r2SCAN on r2SCAN+rVV10 geometries predicts that intact adsorbed WCl5 on Co(0001) (clean surface) (θ = 1.19 nm⁻²) has a Φ_(surface+adsorbate) of 5.42 eV.

r2SCAN on r2SCAN+rVV10 geometries predicts that reacted SiCl2 (split into ClSi (on W) and Cl (on W)) on W(110) (clean surface) (θ = 0.88 nm⁻²) (remark: other products may be lower) has a Φ_(surface+adsorbate) of 4.98 eV.

r2SCAN on r2SCAN+rVV10 geometries gives intact adsorbed MeNH2 on Ir(111)-(2×2) with 0.25 ML of O in fcc sites (θ = 0.98 nm⁻²) a Φ_(surface+adsorbate) of 4.69 eV.

r2SCAN on r2SCAN+rVV10 geometries predicts that intact adsorbed (3-aminopropyl)triethoxysilane on Cu(111) (clean surface) (θ = 0.67 nm⁻²) has a Φ_(surface+adsorbate) of 3.85 eV.

r2SCAN on r2SCAN+rVV10 geometries gives intact adsorbed SnCl4 on bare CoSi₂(111) slab whose topmost trilayer is Si–Co–Si (θ = 0.91 nm⁻²) (remark: partly dissociated, with a bond stretched by over 18%; at best metastable, as a reacted form is lower) a Φ_(surface+adsorbate) of 5.55 eV.

r2SCAN on r2SCAN+rVV10 geometries gives reacted NH2 (turned into NH3 (with H from the slab, with no bond to the surface)) on NH-terminated TiN(111) (1 ML of NH on the sites of the next N layer) (θ = 1.08 nm⁻²) (remark: an idealized termination; other products may be lower) a Φ_(surface+adsorbate) of 2.70 eV.

r2SCAN on r2SCAN+rVV10 geometries gives the adsorbed product of the step Si2Cl6 → SiCl3* + SiCl3* (SiCl3 = trichlorosilyl) on Ru(0001), with a quarter layer of O in hcp hollows (2×2) (coverage 0.99 per nm²) (remark: the product may have lower forms) a Φ_(surface+adsorbate) of 4.89 eV.

r2SCAN on r2SCAN+rVV10 geometries gives the adsorbed product of the step WCl4* → WCl3* + Cl* (earlier: WCl5 dissociates at its bond to Cl) on Al(111) (clean surface) (θ = 0.91 nm⁻²) (remark: the product may have lower forms) a Φ_(surface+adsorbate) of 4.82 eV.